Calculated properties

r2SCAN+rVV10 predicts that Cu2AuBiSe4 in I-42m (remark: doubtful: the cell and its end members may not have kept one structure) has an energy of mixing from Cu3BiSe4 and Au3BiSe4 in the I-42m structure of 6.333 meV/atom.